Simulation summary

At the DFT-HSE06 level, the (110) surface of RbY3F10 in Fm-3m (ending in F (out of 5 F) over 2 F, 2 Y, 4 F (out of 5 F) and Rb2Y2F6, from the bulk band edges) shows an E_vac − E_CBM of -0.32 eV.
At the DFT-HSE06 level, the (100) surface of La3InO6 in Cmc21 (ending in half a plane of O over La, half a plane of O and LaInO2, from the bulk band edges) shows an E_vac − E_CBM of 2.09 eV.
At the DFT-HSE06 level, a (010)-oriented surface of MgCdTe₂ in Cm (outermost layer MgCdTe₂, subsurface MgCdTe₂, from the bulk band edges) shows an E_vac − E_CBM of 3.67 eV.
According to r2SCAN+rVV10, a (110)-oriented surface of copper aluminum ditelluride in I4̄2d (outermost layer CuAlTe₂, subsurface CuAlTe₂, from the bulk band edges) has an E_vac − E_CBM of 3.29 eV.
According to r2SCAN+rVV10, a (110)-oriented surface of CdSnAsP in I2₁2₁2₁ (outermost layer CdSnP₂, subsurface CdSnAs₂, from the bulk band edges) has an E_vac − E_CBM of 4.81 eV.
According to DFT-HSE06, a (100)-oriented surface of CaNiP₂O₇ in P1̄ (outermost layer O, subsurface O and O, from the bulk band edges) has an E_vac − E_CBM of 2.62 eV.
At the DFT-HSE06 level, a (0001)-oriented surface of α-silicon nitride (outermost layer 3 N, subsurface Si₃N, from the bulk band edges) shows an E_vac − E_CBM of 1.37 eV. When Si3N4 (amorphous) is measured, the electron affinity is 2.1 eV.
At the DFT-HSE06 level, the (001) surface of K2ZrSi3O9·H2O in P212121 (ending in H over H, O, half a plane of O, Si, half a plane of O, KO and KO, from the bulk band edges) shows an E_vac − E_CBM of 2.34 eV.
According to DFT-r2SCAN, the (11-1) surface of SnGe2O6 in C2/c (ending in O over Ge, from the bulk band edges) has an E_vac − E_CBM of 5.86 eV.
According to r2SCAN+rVV10, a (001)-oriented surface of C₄H₁₂CaO₁₀ in P1̄ (outermost layer half a layer of O, subsurface 2 H, from the bulk band edges) has an E_vac − E_CBM of 2.38 eV.
According to DFT-r2SCAN, a (0001)-oriented surface of barium gallate in P6₃22 (outermost layer Ga, subsurface 3 O, from the bulk band edges) has an E_vac − E_CBM of 2.99 eV.
At the r2SCAN+U level, a (111)-oriented surface of Ba₂MnTeO₆ in Fm3̄m (outermost layer half a layer of Mn, subsurface BaO₃, from the bulk band edges) shows an E_vac − E_CBM of 1.86 eV.
According to DFT-HSE06, a (011̄)-oriented surface of Na₂Ni(SeO₄)₂·2H₂O in P1̄ (outermost layer Na, subsurface H, from the bulk band edges) has an E_vac − E_CBM of 1.91 eV.
According to r2SCAN+U, the (01-12) surface of LaFe3(BO3)4 in R32 (ending in half a plane of O over FeB, half a plane of O and O, from the bulk band edges) has an E_vac − E_CBM of 3.96 eV.
According to DFT-HSE06, a (001)-oriented surface of Ca₂FeGaO₅ in Pnma (outermost layer 2 O, subsurface O, from the bulk band edges) has an E_vac − E_CBM of 3.03 eV.
According to DFT-HSE06, the (101) surface of AgFeS2 in I-42d (ending in Ag over S, from the bulk band edges) has an E_vac − E_CBM of 4.53 eV.
At the DFT-r2SCAN level, a (130)-oriented surface of SrBiO₂Br in Cmcm (outermost layer BiO₂Br, subsurface Sr, from the bulk band edges) shows an E_vac − E_CBM of 1.72 eV.
At the DFT-HSE06 level, a (011̄5)-oriented surface of LuCuO₂ in R3̄m (outermost layer half a layer of LuO₂, subsurface Cu, from the bulk band edges) shows an E_vac − E_CBM of 2.12 eV.
According to DFT-r2SCAN, a (310)-oriented surface of Bi₂W₂O₉ in Pbcn (outermost layer O (out of 3 O), subsurface O, W, Bi, O, 2 O, 2 O (out of 3 O) and O, from the bulk band edges) has an E_vac − E_CBM of 4.85 eV.
At the r2SCAN+rVV10 level, a (010)-oriented surface of Ag₂SnTeS₂ in Imm2 (outermost layer Ag, subsurface S, from the bulk band edges) shows an E_vac − E_CBM of 4.96 eV.
At the DFT-r2SCAN level, a (011)-oriented surface of Ca₂P₂Se₆ in P2₁/c (outermost layer CaSe, subsurface Se, from the bulk band edges) shows an E_vac − E_CBM of 3.16 eV.
According to DFT-r2SCAN, a (110)-oriented surface of ScIn(AsO₄)₂ in I4̄m2 (outermost layer 2 O, subsurface ScAs, from the bulk band edges) has an E_vac − E_CBM of 5.01 eV.
At the DFT-HSE06 level, a (121)-oriented surface of gadolinium aluminate in Imma (outermost layer 2 O, subsurface O, from the bulk band edges) shows an E_vac − E_CBM of 1.97 eV.
At the DFT-HSE06 level, the (110) surface of Zn2SnSiAs4 in I-42m (ending in half a plane of Zn over As, from the bulk band edges) shows an E_vac − E_CBM of 4.18 eV.
At the DFT-HSE06 level, the (001) surface of BaFe2(P2O7)2 in P-1 (ending in half a plane of Ba over O, from the bulk band edges) shows an E_vac − E_CBM of 4.70 eV.
According to DFT-HSE06, a (112̄0)-oriented surface of CdInPS in R3m (outermost layer CdInPS, subsurface CdInPS, from the bulk band edges) has an E_vac − E_CBM of 4.30 eV.
According to DFT-HSE06, a (100)-oriented surface of paratellurite (tellurium dioxide) (outermost layer Te, subsurface O, from the bulk band edges) has an E_vac − E_CBM of 2.32 eV.
At the DFT-r2SCAN level, a (010)-oriented surface of FePS in P2₁/c (outermost layer PS, subsurface 2 Fe, from the bulk band edges) shows an E_vac − E_CBM of 4.81 eV.
According to DFT-HSE06, a (001)-oriented surface of BaAu₂SnS₄ in C222₁ (outermost layer half a layer of Ba, subsurface S, from the bulk band edges) has an E_vac − E_CBM of 2.67 eV.
According to DFT-HSE06, a (100)-oriented surface of Ag₂CdGeTe₂Se₂ in C2 (outermost layer half a layer of Ag, subsurface Te, from the bulk band edges) has an E_vac − E_CBM of 4.41 eV.
According to DFT-HSE06, a (100)-oriented surface of CsSnSe₃ in P1̄ (outermost layer Se, subsurface CsSnSe, from the bulk band edges) has an E_vac − E_CBM of 3.84 eV.
According to r2SCAN+U, a (001)-oriented surface of lithium manganese phosphate in Cmcm (outermost layer half a layer of Mn, subsurface O, from the bulk band edges) has an E_vac − E_CBM of 1.31 eV.